First-principles data

the reaction CH3O* → CH3* + O* on Al-terminated Al3Ti(110)
functional: harmonic transition-state theory on RPBE//rev-vdW-DF2
log10 of the forward rate coefficient in s⁻¹ at 200 °C: 3.0
log10 of the forward rate coefficient in s⁻¹ at 300 °C: 4.9
log10 of the forward rate coefficient in s⁻¹ at 400 °C: 6.2
300 °C reverse rate constant per site at unit coverages, log10(k/s⁻¹): -5.1

bare Si(100), with buckled dimers (p(2×2)), Si atom (bonded to 3 Cl and Si) of intact adsorbed Si2Cl6, coverage 0.85 per nm²
functional: PBEsol ΔSCF on r2SCAN+rVV10 geometries
remark: not checked against measurements; at best metastable, as a reacted form is lower; less sure, as electrons probably drifted into a level that the hole pulls down
Si 2p3/2 core-level shift with respect to Si bound to 3 Cl and another Si in gaseous Si2Cl6: -2.11 eV

monoclinic hafnium dioxide, tin substitutional on hafnium, lowest-energy structure taken separately for each charge
functional: HSE06
remark: the supercell may bias an open shell's anisotropy; not checked against measurements
ΔE_f (q = +1, E_F = E_VBM) at a hydrostatic volume change ΔV/V_0 = -1.5%: 12 meV
ΔE_f (q = +1, E_F = E_VBM) at a hydrostatic volume change ΔV/V_0 = +1.5%: -28 meV
formation energy at -2% (001) biaxial strain relative to the unstrained crystal, charge state +1, Fermi level at the valence band maximum: -78 meV
formation energy at +2% (001) biaxial strain relative to the unstrained crystal, charge state +1, Fermi level at the valence band maximum: -11 meV
ΔE_f (q = +1, E_F = E_VBM) at -1% strain under uniaxial stress along [100]: -6 meV
ΔE_f (q = +1, E_F = E_VBM) at +1% strain under uniaxial stress along [100]: 1 meV

hydrogen interstitial defect in amorphous In-Ga-Zn oxide of metal composition In:Ga:Zn = 1:4:1, simulation cell of 174 atoms, sample ID 5
functional: DD-PBE0 + transition-state theory with r2SCAN prefactors
remark: a learned potential made the glass; the activation energy is too high, to judge by measurements
log₁₀(D / cm² s⁻¹) at 300 °C for E_F = E_CBM, including trapping at q = -1: -14.6

bare GaAs(110) surface, Si atom (in Cl3Si; bonded to 3 Cl, and to As of the surface) of reacted SiCl4 (split into Cl3Si (on As) and Cl (on Ga)), adsorbed at an areal density of 0.74/nm²
functional: HSE06 ΔSCF on r2SCAN+rVV10 geometries
remark: its lab check passed, but had no case like this; other products may be lower
Si 2p3/2 XPS binding energy referred to the vacuum level of the surface before adsorption and calibrated to a single measured peak: 107.90 eV

a-In2O3, O atom (bonded to 4 In at 2.09 to 2.25 Å), pristine, quenched model 4
functional: r²SCAN
remark: such values missed their lab check; a learned potential made the glass
¹⁷O QCC (C_Q): -2.58 MHz
quadrupole asymmetry parameter η: 0.83

β-gallia, platinum interstitial, atoms exchanged with reservoirs of the pure elements
functional: HSE06
remark: a lower state may be missing; a hybrid suits this metal reservoir poorly; not checked against measurements
formation energy (E_F = E_g/2): 4.06 eV
equilibrium charge state for a mid-gap Fermi level: 2 e
defect formation energy at the valence band maximum (q = +4): -3.69 eV
defect formation energy at the valence band maximum (q = +2): -0.16 eV
defect formation energy at the valence band maximum (q = 0): 4.93 eV

charge-compensated Mg-doped tetragonal Hf0.5Zr0.5O2 (P42/nmc) with Mg on 9.38% of cation sites and vacancies on 4.69% of O sites, no applied stress, one SQS realization with cell contents Zr15Hf14Mg3O61
functional: LDA
remark: the same calculation in r2SCAN+rVV10 missed its lab check
total energy difference with respect to the polar Pca2_1 polymorph: -32.5 meV per formula unit

single water molecule incorporated molecularly or as two hydroxyl groups in amorphous indium gallium zinc oxide (In:Ga:Zn = 1:3:2), at a site beside a void where it rests at charge 0 as two hydroxyls, with O bonded to Ga at 1.89 Å, Zn at 2.00 Å, Zn at 2.28 Å, and O bonded to Ga at 1.94 Å, Zn at 1.99 Å, Fermi level at the conduction band minimum, against water vapour
functional: HSE06 (relaxed in HSE06)
remark: a learned potential made the glass; not checked against measurements, and a related check on crystals missed; without dispersion; one site in one model
energy required to form the defect in charge state 0: -1.08 eV

the gas-phase dissociative electron attachment e⁻ + c-C2H4O → C2H3O⁻ (SMILES [CH]1CO1) + H, parent molecule: ethylene oxide
functional: ωB97M-V//ωB97X-D3(BJ)
remark: not checked against measurements
0 K thermochemical threshold energy: 3.92 eV

TiSi2 [Fddd], randomly placed interstitial H atoms, 6.2 per 100 lattice sites, atoms at rest, averaged over directions
functional: LDA + Kubo-Greenwood on PBEsol geometries
remark: not checked against measurements; the extrapolation to zero broadening is over 20% unsure; may be somewhat high, as the method gives the perfect crystal a resistivity too
residual (zero-temperature) resistivity: 8.4 μΩ·cm
residual resistivity per unit defect concentration: 1.4 μΩ cm per % of sites

Mo(110)/ZrN(001)/Mo(110) stack (bcc Mo, 4 atomic planes of rocksalt ZrN), lowest layer named first, shared in-plane supercell holding 6:4:6 surface cells, peak strain 2%, angle between close-packed rows across the lower interface 11°, across the upper 11°
functional: r²SCAN
remark: an idealized interface
Q_Bader/A of the lower Mo: -1.2 e/nm²
electrons lost per unit area by the ZrN (Bader analysis, negative if gained): 2.3 e/nm²
net Bader charge per unit area of the upper Mo: -1.2 e/nm²

gas-phase reaction BMe2(NHtBu) → BMe2(NH2) + Me2C=CH2
functional: PBE0-D3(BJ)
remark: not checked against measurements
single-step enthalpy barrier at 298 K: 323.4 kJ mol⁻¹
one-step entropy change on activation at 298 K and 1 bar: 14 J/(mol K)

antiparallel bilayer of CdI2-type CaCl2 on InSe in AbbA CbA stacking, sites labeled bottom to top, uppercase for anions and lowercase for cations, strained to the same lattice parameter
functional: rev-vdW-DF2
remark: not checked against measurements
theoretical E_gap: 1.46 eV

polar orthorhombic (Pca21) Hf0.5Zr0.5O2, clamped to the polar phase's (001) plane at -3% biaxial strain, in its own lowest orientation, one quasi-random Hf16Zr16O64 cell
functional: r²SCAN
remark: not checked against measurements
shortest axis of the pseudocubic unit cell: 4.899 Å
b_pc (a_pc ≤ b_pc ≤ c_pc): 5.109 Å
longest pseudocubic lattice parameter: 5.320 Å

Br-transfer step from adsorbed WHBr to the W(110) surface, WHBr* → WH* + Br*
functional: harmonic transition-state theory on optB88-vdW//rev-vdW-DF2
remark: the same calculation in rev-vdW-DF2 missed its lab check on barriers
log10 of the forward rate coefficient in s⁻¹ at 200 °C: 7.9
log10 of the forward rate coefficient in s⁻¹ at 300 °C: 8.7
log10 of the forward rate coefficient in s⁻¹ at 400 °C: 9.3
300 °C reverse rate constant per site at unit coverages, log10(k/s⁻¹): 11.2

charge-compensated Y-doped tetragonal HfO2 (P42/nmc) with Y on 6.25% of cation sites and vacancies on 1.56% of O sites, in-plane cell vectors of the polar phase's (111) plane scaled by -3% biaxial strain, own orientation of lowest energy, one special quasi-random Hf30Y2O63 cell
functional: GGA-PBEsol
remark: not checked against measurements; the tetragonal cell is distorted, and is tetragonal only on average
shortest axis of the pseudocubic unit cell: 5.116 Å
b_pc (a_pc ≤ b_pc ≤ c_pc): 5.133 Å
longest pseudocubic lattice parameter: 5.252 Å

pair of neutral Ga and Sr atoms in vacuum, lowest-energy electronic solution found, vs. two non-interacting atoms
functional: scalar-relativistic ωB97M-V
remark: not checked against measurements
interaction energy at a separation of 1.2 Å: 63.37 eV
interaction energy at a separation of 1.3 Å: 43.44 eV
interaction energy at a separation of 1.4 Å: 30.15 eV
interaction energy at a separation of 1.5 Å: 21.22 eV
interaction energy at a separation of 1.6 Å: 15.17 eV
interaction energy at a separation of 1.8 Å: 8.099 eV

δ-Pd2Al3
functional: r2SCAN + spin-orbit coupling + Boltzmann transport
remark: the same calculation in r2SCAN missed its lab check
phonon-limited electrical resistivity along a at 295 K: 5.64 μΩ·cm
ρ_c(295 K), phonon-limited: 8.04 μΩ·cm
directionally averaged electron-phonon resistivity at 295 K: 6.27 μΩ·cm

SiO2 on the {0001} faces of 4H-SiC (structural model 3), C atom (bonded to 3 Si at 1.88 Å; 0.0 Å from the defect's centre; 0.4 Å into the amorphous SiO2 from the interface at the Si face (0001) of 4H-SiC) at a C dangling bond (backed by three Si, a C adatom on the hollow site) (charge -1; 0.4 Å into the amorphous SiO2 from the interface at the Si face (0001) of 4H-SiC) in a stack
functional: PBEsol ΔSCF on HSE06 geometries
remark: atoms' shifts narrowly missed their lab check; one small model of the interface
C 1s core-level shift (CLS) referenced to the same atom in the defect-free cell: -1.75 eV
C 1s core-level shift in the initial-state approximation, with respect to the same atom in the absence of the defect: -1.37 eV
contribution of final-state screening to the carbon 1s XPS shift compared with the same atom without the defect: -0.38 eV

gas-phase dissociation styrene → C8H7 (SMILES [CH]=Cc1ccccc1) + H
functional: ωB97M-V//ωB97X-D3(BJ)
remark: not checked against measurements
0 K bond dissociation energy: 4.73 eV

Ge(100)-(2×1), with one H on each dimer atom, band of the Ge-Cl stretch of Cl bonded to Ge (one mode per cell) at the reacting site after the step Ge-H* + HfCl4 → Ge-Cl* + HfHCl3, 1.3 nm² cell
functional: rev-vdW-DF2
remark: not checked against measurements; the product may have lower forms
IR intensity per cell with the field normal to the surface: 16 km/mol

bare NiSi(010) slab cut from the Pnma cell with b as its shortest edge, reaction [C6H5N]H* + HfCl4 → [C6H5N]HfCl3* + HCl at a full inhibitor layer of aniline (bound by aniline → C6H6N* + H*; 2.7 per nm²), surface cell area 1.13 nm², p = 10 Pa
functional: transition-state theory on r2SCAN+rVV10
remark: not checked against measurements; from a constrained structure, not a true saddle; the slab has a lower form; with estimated vibrations
activation energy of the reaction from the adsorbed state, from the local Arrhenius slope at 250 °C: 2.13 eV
log10 of the pre-exponential factor for the reaction from the adsorbed state in s⁻¹ at 250 °C: 13.1
common logarithm of the forward reaction rate coefficient (per second, from the adsorbed state) at 250 °C: -7.4
lg of the reactive collision probability at the surface at 250 °C: -14.2

the gas-phase reaction Co(mmp)3 → Co(mmp)2 + mmp, mmp: 1-methoxy-2-methyl-2-propoxo
functional: a collision-limit estimate on ωB97M-V//PBE0-D3(BJ)
remark: not checked against measurements; a ground state's spin is unsure
log10 of an upper bound on the high-pressure rate constant in s⁻¹ at 200 °C: 1.5
log10 of an upper bound on the high-pressure rate constant in s⁻¹ at 300 °C: 5.0
log10 of an upper bound on the high-pressure rate constant in s⁻¹ at 400 °C: 7.4